Calculated properties

monoclinic HfO2 (P21/c), Sn on Hf's site next to interstitial N, charge +2, spin 1/2, about C1 symmetry, nucleus: Hf with 7 O at 2.02 to 2.24 Å and 1 N at 2.60 Å, 2.6 Å from the atom with the most spin
functional: PBEsol on HSE06 geometries
N↑ − N↓ in the atom's Voronoi cell: 0.004 electrons

4H-SiC, Mo substituting for Si (MoSi), 4H polytype, charge -1, spin 3/2, on the quasi-cubic site of Si, about Cs symmetry, nucleus: C with 3 Si at 1.85 Å and 1 Mo at 2.09 Å, 2.09 Å from the atom with the most spin
functional: r2SCAN on HSE06 geometries
N↑ − N↓ in the atom's Voronoi cell: 0.063 electrons

ordered Hf0.5Zr0.5O2 (No. 7), Si–C complex (SiHf–CO), polar orthorhombic phase, Hf and Zr in alternate (001) planes, charge +1, spin 1/2, on the O site with 2 Hf and 1 Zr at a mean 2.11 Å, about C1 symmetry, nucleus: Hf with 7 O at 2.09 to 2.24 Å, 3.11 Å from the atom with the most spin
functional: PBEsol on HSE06 geometries
N↑ − N↓ in the atom's Voronoi cell: 0.010 electrons